Calculated properties

ωB97X-D3(BJ) predicts that the reactant adduct in the vapor-phase protolysis step VOCl3 + N2H4 → VO(NH2NH)Cl2 + HCl (singlet state) has an entropy at 298 K and 1 bar relative to the separated reactants of -158.8 J/(mol K) and a total Hirshfeld charge on the first reactant's atoms of -0.29 e. ωB97X-D3(BJ) predicts that the reactant complex of the gas-phase abstraction Cu(Me-amd) + NH2 → Cu(CH3NC(CH3)NCH2) + NH3 (doublet; Me-amd: N,N'-dimethylacetamidinate) has an entropy at 298 K and 1 bar relative to the separated reactants of -148.5 J/(mol K), a Cu-N distance (additional bond between the two reactants) of 1.79 Å, a Cu-N Mayer bond order (additional bond between the two reactants) of 1.09, a total Hirshfeld charge on the first reactant's atoms of 0.24 e and a net spin population on the first reactant's atoms of 0.68. ωB97X-D3(BJ) gives the reactant complex of the gas-phase ligand exchange Cu(hfac)(vtms) + BH3 → CuH(vtms) + BH2OC(CF3)(CHC(CF3)(O)) (singlet; hfac: hexafluoroacetylacetonate, vtms: vinyltrimethylsilane, SiC5H12) an entropy at 298 K and 1 bar relative to the separated reactants of -155.2 J/(mol K), a C-B distance (additional bond between the two reactants) of 1.75 Å, a C-B Mayer bond order (additional bond between the two reactants) of 0.65 and a total Hirshfeld charge on the first reactant's atoms of 0.37 e. ωB97X-D3(BJ) (ωB97X-V for some structures) gives the reactant complex of the gas-phase reaction Ru(cymene) + Si(OH)3(Si(OH)3) → Ru(Si(OH)3)2(cymene) (triplet; second reactant: a molecular model of an oxygen vacancy, which is an Si-Si bond; surface modeled: silica; cymene: p-cymene) an entropy at 298 K and 1 bar relative to the separated reactants of -202.4 J/(mol K). ωB97X-D3(BJ) gives the reactant complex of the gas-phase abstraction Hf(CH3O)4 + O → Hf(CH3O)3(HCHO) + OH (triplet) an entropy at 298 K and 1 bar relative to the separated reactants of -99.4 J/(mol K), a Hf-O distance (additional bond between the two reactants) of 2.30 Å, a Hf-O Mayer bond order (additional bond between the two reactants) of 0.34, a O-O distance (additional bond between the two reactants) of 2.10 Å, a O-O Mayer bond order (additional bond between the two reactants) of 0.37 and a total Hirshfeld charge on the first reactant's atoms of 0.05 e. ωB97X-D3(BJ) gives the reactant complex of the gas-phase silylation Ni(tmeda)Cl2 + SiHCl3 → Ni(SiCl3)(tmeda)Cl + HCl (triplet; tmeda: tetramethylethylenediamine) an entropy at 298 K and 1 bar relative to the separated reactants of -167.6 J/(mol K), a total Hirshfeld charge on the first reactant's atoms of 0.00 e and a net spin population on the first reactant's atoms of 1.99. ωB97X-D3(BJ) gives the post-reactive complex for Al(CH3)3 + Si2Cl6 → Al(SiCl3)(CH3)2 + SiCl3CH3 (silylation, gas phase) (singlet state) an entropy at 298 K and 1 bar relative to the separated reactants of -164.1 J/(mol K), a Al-Cl distance (additional bond between the two reactants) of 2.56 Å, a Al-Cl Mayer bond order (additional bond between the two reactants) of 0.32 and a total Hirshfeld charge on the first reactant's atoms of -0.01 e. ωB97X-D3(BJ) predicts that the reactant complex of the gas-phase protolysis Ta(CH3)3Cl2 + HI → Ta(CH3)3ClI + HCl (singlet) has an entropy at 298 K and 1 bar relative to the separated reactants of -107.9 J/(mol K) and a total Hirshfeld charge on the first reactant's atoms of -0.04 e. ωB97X-D3(BJ) predicts that an intermediate in the gas-phase protonolysis reaction Nb(OH)3Cl2 + H2O → Nb(OH)4Cl + HCl (singlet spin state, no reacting bonds other than H–O (old) and Nb–O (new)) has an entropy at 298 K and 1 bar relative to the separated reactants of -149.9 J/(mol K) and a total Hirshfeld charge on the first reactant's atoms of -0.10 e. ωB97X-D3(BJ) predicts that the product complex of the gas-phase ligand exchange Hf(N(CH3)2)4 + AlI3 → Hf(N(CH3)2)3I + Al(N(CH3)2)I2 (singlet state) has an entropy at 298 K and 1 bar relative to the separated reactants of -243.6 J/(mol K), a N-Al distance (additional bond between the two reactants) of 1.91 Å, a N-Al Mayer bond order (additional bond between the two reactants) of 0.70 and a total Hirshfeld charge on the first reactant's atoms of 0.27 e. ωB97X-D3(BJ) gives the reactant complex of the gas-phase protolysis TiCl4 + CH3CH2OH → Ti(CH3CH2O)Cl3 + HCl (singlet) an entropy at 298 K and 1 bar relative to the separated reactants of -148.4 J/(mol K) and a total Hirshfeld charge on the first reactant's atoms of -0.22 e. ωB97X-D3(BJ) predicts that the reactant complex of the gas-phase abstraction Ru(C2H5)Cp(CO)2 + O → Ru(CH3CH)Cp(CO)2 + OH (total spin 1) has an entropy at 298 K and 1 bar relative to the separated reactants of -114.6 J/(mol K), a Ru-O distance (additional bond between the two reactants) of 2.52 Å, a Ru-O Mayer bond order (additional bond between the two reactants) of 0.44, a total Hirshfeld charge on the first reactant's atoms of 0.23 e and a net spin population on the first reactant's atoms of 0.46. ωB97X-D3(BJ) gives the product complex of the gas-phase ligand exchange Ti(CH3)2Cp2 + AlCl3 → Ti(CH3)Cp2Cl + Al(CH3)Cl2 (singlet) an entropy at 298 K and 1 bar relative to the separated reactants of -167.6 J/(mol K) and a total Hirshfeld charge on the first reactant's atoms of 0.22 e. ωB97X-D3(BJ) predicts that the reactant complex of the gas-phase oxidative addition Rh(acetylacetonate)(CO) + HBr → RhH(acetylacetonate)Br(CO) (singlet; acac: acetylacetonate) has an entropy at 298 K and 1 bar relative to the separated reactants of -141.3 J/(mol K) and a total Hirshfeld charge on the first reactant's atoms of -0.19 e. ωB97X-D3(BJ) predicts that the reactant adduct in the vapor-phase protolysis step Al(CH3)3 + PH3 → Al(CH3)2(PH2) + CH4 (singlet state) has an entropy at 298 K and 1 bar relative to the separated reactants of -141.0 J/(mol K) and a total Hirshfeld charge on the first reactant's atoms of -0.28 e. ωB97X-D3(BJ) predicts that the reactant complex of the gas-phase ligand exchange NiH(tmeda)Cl + AlH3 → NiH2(tmeda) + AlH2Cl (triplet; tmeda: tetramethylethylenediamine) (remark: a ground state's spin is unsure) has an entropy at 298 K and 1 bar relative to the separated reactants of -160.5 J/(mol K). ωB97X-D3(BJ) predicts that a ligand-exchange intermediate for InF3(g) + SiH2I2(g) → InF2I(g) + SiH2FI(g) (off-path singlet with both the original and the newly formed bonds) has an entropy at 298 K and 1 bar relative to the separated reactants of -159.0 J/(mol K) and a total Hirshfeld charge on the first reactant's atoms of -0.14 e. ωB97X-D3(BJ) predicts that the entrance-channel complex of the gas-phase AlF3 + SiH(CH3)3 → AlHF2 + SiF(CH3)3 exchange reaction (singlet state) has an entropy at 298 K and 1 bar relative to the separated reactants of -136.7 J/(mol K), a Al-Si distance (additional bond between the two reactants) of 2.98 Å, a Al-Si Mayer bond order (additional bond between the two reactants) of 0.17 and a total Hirshfeld charge on the first reactant's atoms of -0.28 e. ωB97X-D3(BJ) predicts that the reactant adduct in the vapor-phase protolysis step RuCl2(CO)3 + HCOOH → Ru(HCOO)Cl(CO)3 + HCl (singlet state) has an entropy at 298 K and 1 bar relative to the separated reactants of -178.9 J/(mol K) and a total Hirshfeld charge on the first reactant's atoms of -0.10 e. ωB97X-D3(BJ) gives the reactant complex of the gas-phase oxidative addition Mo(EtCp)2 + Si2H6 → Mo(EtCp)2(SiH3)2 (triplet) an entropy at 298 K and 1 bar relative to the separated reactants of -142.7 J/(mol K), a total Hirshfeld charge on the first reactant's atoms of 0.03 e and a net spin population on the first reactant's atoms of 1.98. ωB97X-D3(BJ) predicts that the reactant adduct in the vapor-phase protolysis step Al(C2H5)F2 + HF → AlF3 + C2H6 (singlet state) has an entropy at 298 K and 1 bar relative to the separated reactants of -126.0 J/(mol K) and a total Hirshfeld charge on the first reactant's atoms of -0.19 e.